Simulation summary

| crystal | system | method | remark | result |
|---|---|---|---|---|
| amorphous indium gallium oxide with an atomic In:Ga ratio of 3:1 | O atom (neighbours In at 2.06 Å (which has 5 O), In at 2.14 Å (5 O), In at 2.14 Å (5 O)), defect-free, quenched sample 8, 1 eV broadening, energy scale calibrated to ZnO's measured peak | r2SCAN with half a core hole | such values missed their lab check; a learned potential made the glass | photon energy at which the O K-edge absorption cross section first reaches 0.25 Mb 530.90 eV; center of mass of the O K-edge XAS spectrum between 528 and 548 eV 538.51 eV; E_peak (O K-edge XAS, peak 1 of 5) 532.7 eV; O K-edge XAS peak position (peak 2 of 5) 535.8 eV; position of the 3rd of 5 oxygen K-edge X-ray absorption peaks 538.3 eV; oxygen K-edge absorption peak energy (4th of 5 peaks) 543.7 eV |
| Si dangling bond with three Si back-bonds in the near-interface region of Si(001) covered by SiO2 | 0.7 Å into the Si from interface 2, total charge -1, reaction: Si-H + H in a bond of the channel → bare Si + H2 | r2SCAN + transition-state theory with a kT/h prefactor | one path at one site in one model; the bonds that change differ from those named; the same calculation in HSE06 missed its lab check | log10 of the zero-point-energy-corrected forward reaction frequency in Hz (s⁻¹) at 125 °C 4.4; log10 of the zero-point-energy-corrected forward reaction frequency in Hz (s⁻¹) at 400 °C 8.1; log10 of the ZPE-corrected reverse rate constant in s⁻¹ at 125 °C 0.8; log10 of the ZPE-corrected reverse rate constant in s⁻¹ at 400 °C 6.0 |